## α-Ga$_2$O$_3$ (R-3c) doped with Mo on 3.12% of the Ga sites (1.3×10²¹ cm⁻³), periodic array of neutral dopants, at the undoped r2SCAN lattice, no spin-orbit coupling
TASK on r2SCAN geometries results
remark: not checked against measurements
mean energy of the minority-spin Mo d level in the conduction band (above the valence band edge): 6.55 eV
bottom of the minority-spin Mo d level in the conduction band (above the valence band edge): 6.46 eV
top of the minority-spin Mo d level in the conduction band (above the valence band edge): 6.76 eV
filling of the minority-spin Mo d level in the conduction band: 0.0 %
share on Mo of the minority-spin Mo d level in the conduction band: 74 %